gas-phase reaction SnMe3(hmds) → SnMe3 + hmds, hmds: bis(trimethylsilyl)amido / PBE0-D3(BJ) / R(Sn-N_LG) in the reactant, LG = leaving group 2.069 Å / summed Wiberg-Mayer bond order to the departing ligand 0.75 / relaxed force constant of the breaking bond 237 N/m / Q_Bader(L), L = leaving ligand, reactant geometry -0.59 e / electronic dissociation energy to unrelaxed fragments 364 kJ/mol